When an O atom (bonded to N, and to Hf of the surface) of intact adsorbed N2O on hydroxyl-covered monoclinic HfO$_{2}$(001) with a bridging OH density of 7.6 × 10¹⁴ cm⁻² (adsorption density 0.95 nm⁻²) is calculated with HSE06 ΔSCF on r²SCAN+rVV10 geometries (remark: its lab check passed, but had no case like this; less sure, as electrons probably drifted into a level that the hole pulls down), the O 1s core ionization energy (relative to the vacuum level of the surface with no adsorbate, calibrated using one experimental peak) is 540.93 eV and the ΔBE(O 1s) vs. the substrate peak is 5.62 eV.

We ran PBEsol ΔSCF on r²SCAN+rVV10 geometries on a surface O atom (bonded to Si, and to Zr of the adsorbate; 0.4 Å below the adsorbate-free surface's top heavy atom) beside the adsorbed product of the step O-Zr(NMe2)3* + H → O-Zr(NMe2)2(NMeCH2)* + H2 (earlier: Zr(NMe2)4 binds at O-H and loses NMe2 as HNMe2) on α-cristobalite SiO$_{2}$ (101) with silanol number α$_{OH}$ = 4.9 nm⁻² (single silanols) (adsorption density 0.61 nm⁻²) (remark: its lab check passed, but had no case like this; the product may have lower forms) and found that its O 1s core ionization energy (relative to the vacuum level of the surface with no adsorbate, calibrated using one experimental peak) is 536.20 eV and its ΔBE(O 1s) vs. the substrate peak is -1.74 eV.